Simulation summary

We ran HSE on polar orthorhombic (Pca21) HfO2 with Zr on 50% of the cation sites, with the dopants filling adjacent cation planes in turn, normal to the polar phase's c axis (stress-free, Hf16Zr16O64 cell, single domain, axis 1 the long one and 3 along the polarization as counted from fluorite) (remark: not checked against measurements) and found that its elastic constant C11 is 370 GPa, its elastic constant C22 is 415 GPa, its elastic constant C33 is 407 GPa, its elastic constant C23 is 133 GPa, its elastic constant C13 is 105 GPa and its elastic constant C12 is 141 GPa.
We ran GGA-PBEsol on the vacancy-mediated Si self-diffusion jump in hafnium monosilicide (HfSi) [Pnma, No. 62] (jump vector (0.5, 0, -0.22) in fractional coordinates, jump length 3.63 Å) (remark: not checked against measurements) and found that its energy barrier is 3.47 eV.
When an O atom (neighbours Ga at 1.87 Å (which has 4 O), Ga at 1.96 Å (5 O), Ga at 2.02 Å (6 O), In at 2.21 Å (6 O)) in InGaZnO4 in the amorphous state (quenched structure 4, no defects, broadening of 1 eV, energy axis shifted so the ZnO peak matches experiment) is calculated with LAK with a full core hole on r²SCAN geometries (remark: such values missed their lab check; a learned potential made the glass), the onset of the O K-edge absorption (where the cross-section reaches 0.25 Mb) is 532.77 eV, the centroid of the O K-edge absorption (over 528 to 548 eV) is 539.25 eV, the peak energy of the O K-edge absorption (1st of 2 peaks) is 535.4 eV and the peak energy of the O K-edge absorption (2nd of 2 peaks) is 540.6 eV.
When a vacancy on the P sublattice of zinc blende indium(III) phosphide [F-43m, No. 216] (+1 charge state, 1 × 10²⁰ defects per cm³, at 300 K within the relaxation time approximation, excluding scattering by free carriers) is calculated with r²SCAN + T-matrix and Boltzmann transport (remark: this method missed its lab check on dopants that give free carriers; the defect's scattering is probably a little low; a lower structure may have been missed; this charge state may not be the stable one), the phonon frequency (below which 50% of the heat is carried) is 0.74 THz and the phonon mean free path (below which 50% of the heat is carried) is 390 nm.